Calculated properties

Within r2SCAN+rVV10, KZnSbTe3 (P2_1/m) is found to have a nearest neighbours (Zn–Te) of 2.64 Å, a nearest neighbours (Sb–Te) of 2.87 Å and a nearest neighbours (K–Te) of 3.55 Å.

Within r²SCAN, Ir2InB (Imm2) is found to have an elastic constant (C11) of 428 GPa, an elastic constant (C12) of 104 GPa, an elastic constant (C13) of 162 GPa, an elastic constant (C22) of 419 GPa, an elastic constant (C23) of 121 GPa and an elastic constant (C33) of 401 GPa.

Within r²SCAN, BaRhZnIn (R3m) is found to have an interband ε2 (0.5 eV) of 40, an interband ε2 (0.75 eV) of 67, an interband ε2 (1 eV) of 37, an interband ε2 (1.25 eV) of 28, an interband ε2 (1.5 eV) of 21 and an interband ε2 (2 eV) of 13.

Within r2SCAN+rVV10, Sr2HgNpS5 (Cmc2_1) is found to have a volume of 24.5 Å³ per atom.

Cu2GeSiTe4 (Fmm2) was studied in r2SCAN+rVV10, where its absorption of a small sphere in water (400 to 700 nm) equals 8.3 μm²/μm³ and its absorption of a small sphere in water (700 to 1350 nm) equals 3.1 μm²/μm³.

BaPt2InGa (P4/nmm) was studied in r²SCAN, where its states at the Fermi level equals 0.50 per eV per atom.

Ag5In (C2/m) was studied in r²SCAN, where its mean Bader charge (Ag) equals -0.09 e and its mean Bader charge (In) equals 0.44 e.

Sr3CrSb2O9 (P-3m1) was studied in r²SCAN, where its mean spins with what they induce (Cr) equals 3.52 μB.

C10H16N4Se3 (P2_1) was studied in r2SCAN+rVV10, where its energy above hull equals 181 meV/atom, its cohesive energy equals 4.34 eV/atom and its density equals 2.10 g/cm³.

RbBa2Os3O12 (R-3m) was studied in r²SCAN, where its calculated band gap with spin-orbit coupling equals 0.00 eV.

Within r2SCAN+rVV10, C22H34Co2N2O20 (P-1) is found to have an energy above hull of 109 meV/atom, a cohesive energy of 4.74 eV/atom and a density of 1.84 g/cm³.

CaAg3Cl6 (P-1) was studied in r2SCAN+rVV10, where its net moment equals 0.00 μB per atom.